First-principles data

LaV2Si2C (P4/mmm) / r2SCAN / electronic density of states near the Fermi level (within about 0.2 eV) 0.581 states/eV per atom / Voigt–Reuss–Hill shear modulus 113.0 GPa / isotropic Young's modulus in the Voigt–Reuss–Hill (VRH) scheme 272.4 GPa / elastic modulus C11 331.1 GPa / elastic modulus C12 84.94 GPa / elastic modulus C13 76.59 GPa
Rb-Sr-In compound Rb₂SrIn (No. 123), constrained to the Ba₂SrIn lattice / PBEsol (remark: doubtful) / electronic density of states near the Fermi level (within about 0.2 eV) 1.034 states/eV per atom / mean magnitude of the group velocity on the Fermi surface 2.787 10⁵ m/s
ordered Cd₀.₂₅Hg₀.₇₅O (No. 6), biaxial ε∥ = -1%, (010) plane / r²SCAN+D3(BJ) / strain energy Es 1.654 meV atom⁻¹ / average in-plane stress (tensile positive) -1.793 GPa
Zr-In compound ZrIn₃ (No. 139) / HSE06 / mean atomic volume 22.3 Å^3/atom
indium scandium telluride InScTe (No. 129) / r2SCAN / electronic density of states near the Fermi level (within about 0.4 eV) 0.670 states/eV per atom / highest Γ-point phonon frequency of the simulation cell 252.7 cm⁻¹
Pb₃MgS₃Se (No. 160) / r2SCAN / hole effective mass mh* harmonically averaged over directions 0.214 m₀
CsKAuCl (R3m) / r2SCAN / unit-cell edge length a 4.747 angstrom / c-axis length 24.18 angstrom / mass per unit volume 4.271 g/cm³ / ⟨dNN⟩ 3.316 angstrom / average distance between K and its 6 nearest neighbours 3.289 angstrom
Cu-Ag-Zn compound CuAgZn₂ (No. 225) / r2SCAN / mass per unit volume 8.937 g/cm³ / ⟨dNN⟩ 2.632 angstrom / unit-cell edge length a 6.078 angstrom / average distance from the Cu site to its 8 nearest neighbors 2.632 angstrom
AgCuNiSnTe₄ (No. 82) / MACE-MPA-0 (machine-learned potential) (remark: without LO-TO splitting) / highest Γ-point phonon frequency 211 cm⁻¹
Zr-V-Mo compound ZrVMo (No. 156), constrained to the ZrNbMo lattice / PET-OMAD-S (machine-learned potential) / lowest Γ-point phonon frequency excluding acoustic modes (imaginary reported as negative) 141.0 cm⁻¹
Ti2Pt2SnSi (P-4m2) / PBEsol+DMFT / long-time d-shell moment in the paramagnet (maximum over sites) 0.026 μ_B / maximum short-time (τ = 0) d-shell moment 1.603 μ_B
tin carbide Sn₇C (No. 6), +1.8% shear, axes [001] and [010] / r2SCAN (remark: without LO-TO splitting) / highest Γ-point phonon frequency 523 cm⁻¹
calcium zinc platinum nitride Ca₂ZnPtN (No. 123) / PBEsol (remark: without LO-TO splitting) / highest Γ-point phonon frequency 674 cm⁻¹
LaBr2 (R3m), -1.2% biaxial strain in the (0001) plane / rVV10 / lowest Γ-point phonon frequency excluding acoustic modes (imaginary reported as negative) 91.03 cm⁻¹
Mg-Cu-Zn compound MgCu₂Zn₄ (No. 139) / HSE06 / electronic density of states near the Fermi level (within about 0.2 eV) 0.276 states/eV per atom
lanthanum platinum aluminum silicide LaPtAlSi₂ (No. 107) / r2SCAN / unit-cell edge length a 4.379 angstrom / c-axis length 9.944 angstrom / mass per unit volume 7.265 g/cm³ / ⟨dNN⟩ 2.609 angstrom
Ba-Sr-Pd compound Ba₂Sr₃Pd (No. 71), biaxial ε∥ = -1.6%, (001) plane / r2SCAN / mean atomic volume 50.0 Å^3/atom
WGeSi (No. 107) / PET-OMAD-S (machine-learned potential) (remark: without LO-TO splitting) / highest Γ-point phonon frequency 357 cm⁻¹
SrNiCl6 (R-3m) / HSE06 (remark: doubtful: it relaxed to a cell whose proportions differ from the given one's by over 8%; without LO-TO splitting) / highest Γ-point phonon frequency 362 cm⁻¹
ordered In₀.₄Al₀.₄Ga₀.₂P₀.₈As₀.₂ (No. 44) / PBEsol (remark: doubtful) / static dielectric constant 12.8
cesium cadmium arsenide CsCdAs (No. 12), constrained to the CsZnAs lattice / ωB97X / calculated smallest direct gap 4.789 eV
La-Y-Ga-Zn compound LaYGa₂Zn₂ (No. 164) / PET-OMat-S (machine-learned potential) (remark: without LO-TO splitting) / highest Γ-point phonon frequency 203 cm⁻¹
silver nickel phosphide AgNiP (No. 216) / PBEsol / room-temperature resistivity 17.4 μΩ-cm
Ta-Zn-Ga compound Ta₂ZnGa₃ (No. 166) / PBEsol / electronic density of states near the Fermi level (within about 0.2 eV) 0.232 states/eV per atom / Voigt–Reuss–Hill shear modulus 90.66 GPa / isotropic Young's modulus in the Voigt–Reuss–Hill (VRH) scheme 230.4 GPa / elastic modulus C11 276.1 GPa / elastic modulus C12 109.9 GPa / elastic modulus C13 105.8 GPa